Calculated properties

crystal & case & theory & remark & result \\
\hline
bare TiN (100) substrate & F atom (bonded to Ta, and to Ti of the surface; one of 4 alike) of intact adsorbed TaF5, adsorbate coverage of 0.86 per nm² & RPBE ΔSCF on r2SCAN+rVV10 geometries & its lab check passed, but had no case like this & F 1s BE (vs. E$_{F}$, one-point calibration to experiment) 685.75 eV \\
bare w-ZnO(10$\bar{1}$0) & F atom (bonded to Mo; F-Mo 1.85 Å) of intact adsorbed MoF6, adsorbate coverage of 0.75 per nm² & HSE06 ΔSCF on r2SCAN+rVV10 geometries & its lab check passed, but had no case like this; at best metastable, as a reacted form is lower; a bond of the surface opens; less sure, as electrons probably drifted into a level that the hole pulls down & binding energy E$_{b}$ of the fluorine 1s level with respect to the vacuum level of the surface without adsorbates (calibrated to one measured line) 689.77 eV \\
clean NiSi(010) (Pnma setting, b the shortest axis) & F atom (bonded to Si; one of 2 alike) of intact adsorbed SiF2, adsorbate coverage of 0.89 per nm² & PBEsol ΔSCF on r2SCAN+rVV10 geometries & its lab check passed, but had no case like this; the thin slab distorts; the surface is metastable, as it has a lower form; at best metastable, as a reacted form is lower & F 1s BE (vs. E$_{F}$, one-point calibration to experiment) 685.60 eV \\
fluorinated monoclinic HfO2(001), with 7.6 bridging F per nm² & F atom (in F5Mo; bonded to Mo; F-Mo 1.85 Å) of reacted MoF6 (split into F5Mo (on Hf and O) and F (on Hf)), coverage 0.95 per nm² & r2SCAN ΔSCF on r2SCAN+rVV10 geometries & its lab check passed, but had no case like this; one of several forms of this termination; the surface is metastable, as it has a lower form; other products may be lower; less sure, as electrons probably drifted into a level that the hole pulls down & binding energy E$_{b}$ of the fluorine 1s level with respect to the vacuum level of the surface without adsorbates (calibrated to one measured line) 690.91 eV \\
GaN(10-10), with one F on each top Ga and one H on each top N & surface F atom (bonded to Ga, and to Mo of the adsorbate; level with the adsorbate-free surface's top heavy atom) beside reacted MoO2Cl2 (turned into Cl2FMoO2 (with F from the slab, on F and Ga)), coverage 1.01 per nm² & HSE06 ΔSCF on r2SCAN+rVV10 geometries & its lab check passed, but had no case like this; other products may be lower & binding energy E$_{b}$ of the fluorine 1s level with respect to the vacuum level of the surface without adsorbates (calibrated to one measured line) 691.07 eV \\
distorted cubic TaN(100) without adsorbates & F atom (bonded to W, and to Ta of the surface; F-W 2.02 Å, F-surface Ta 2.33 Å) of intact adsorbed WF6, adsorbate coverage of 0.65 per nm² & r2SCAN ΔSCF on r2SCAN+rVV10 geometries & its lab check passed, but had no case like this; the thin slab distorts; the surface is metastable, as it has a lower form; a lower magnetic state wasn't used; the slab is probably too thin, so it may be 0.4 eV off; a bond of the surface opens & F 1s BE (vs. E$_{F}$, one-point calibration to experiment) 684.35 eV \\
bare SnO$_{2}$ rutile (110) surface & F atom (in F5Mo; bonded to Mo, and to Sn of the surface) of reacted MoF6 (split into F5Mo (on O and Sn) and F (on Sn)), adsorbate coverage of 0.78 per nm² & r2SCAN ΔSCF on r2SCAN+rVV10 geometries & its lab check passed, but had no case like this; other products may be lower; less sure, as electrons probably drifted into a level that the hole pulls down & binding energy E$_{b}$ of the fluorine 1s level with respect to the vacuum level of the surface without adsorbates (calibrated to one measured line) 692.04 eV \\
adsorbate-free Cu(111) & F atom (bonded to Ga) of intact adsorbed GaF3, adsorbate coverage of 1.14 per nm² & RPBE ΔSCF on r2SCAN+rVV10 geometries & its lab check passed, but had no case like this & F 1s BE (vs. E$_{F}$, one-point calibration to experiment) 683.21 eV \\
Ru(0001), with a quarter layer of O in hcp hollows (2×2) & F atom (bonded to 2 Ru of the surface) of the adsorbed product of the step WF6 → WF5* + F*, coverage 0.99 per nm² & PBEsol ΔSCF on r2SCAN+rVV10 geometries & its lab check passed, but had no case like this; the product may have lower forms & F 1s BE (vs. E$_{F}$, one-point calibration to experiment) 682.96 eV \\
(101) facet of SiO$_{2}$ in the α-cristobalite phase capped with 4.9 F per nm² & surface F atom (bonded to Si, and to Ta of the adsorbate; 0.5 Å below the adsorbate-free surface's top heavy atom) beside intact adsorbed TaCl5, adsorbate coverage of 0.61 per nm² & HSE06 ΔSCF on r2SCAN+rVV10 geometries & its lab check passed, but had no case like this & binding energy E$_{b}$ of the fluorine 1s level with respect to the vacuum level of the surface without adsorbates (calibrated to one measured line) 693.74 eV \\
(111) facet of MgO, hydroxylated to 13.1 bridging OH per nm² & F atom (bonded to W; one of 6 alike) of intact adsorbed WF6, adsorbate coverage of 1.09 per nm² & HSE06 ΔSCF on r2SCAN+rVV10 geometries & its lab check passed, but had no case like this; at best metastable, as a reacted form is lower; a bond of the surface opens; less sure, as electrons probably drifted into a level that the hole pulls down & binding energy E$_{b}$ of the fluorine 1s level with respect to the vacuum level of the surface without adsorbates (calibrated to one measured line) 687.22 eV \\
F-terminated Si(100)-(2×1) (one F per dimer atom) & surface F atom (bonded to Ta of the adsorbate; 0.9 Å above the adsorbate-free surface's top heavy atom) beside reacted Ta(NMe2)5 (split into C8H24FN4Ta (with F from the slab, with no bond to the surface) and C2H6N (on Si)), adsorbate coverage of 0.85 per nm² & HSE06 ΔSCF on r2SCAN+rVV10 geometries & its lab check passed, but had no case like this; other products may be lower & binding energy E$_{b}$ of the fluorine 1s level with respect to the vacuum level of the surface without adsorbates (calibrated to one measured line) 689.73 eV \\
bare GaAs (110) substrate & F atom (bonded to Ga of the surface) of reacted ClF3 (split into Cl (on As), F (on As) and 2 × F (on Ga)), adsorbate coverage of 0.74 per nm² & PBEsol ΔSCF on r2SCAN+rVV10 geometries & its lab check passed, but had no case like this; other products may be lower & binding energy E$_{b}$ of the fluorine 1s level with respect to the vacuum level of the surface without adsorbates (calibrated to one measured line) 688.78 eV \\
bare AlN(10-10) & F atom (bonded to C, and to Al of the surface) of intact adsorbed hexafluorobutadiene, coverage 1.08 per nm² & r2SCAN ΔSCF on r2SCAN+rVV10 geometries & its lab check passed, but had no case like this; at best metastable, as a reacted form is lower & binding energy E$_{b}$ of the fluorine 1s level with respect to the vacuum level of the surface without adsorbates (calibrated to one measured line) 692.94 eV \\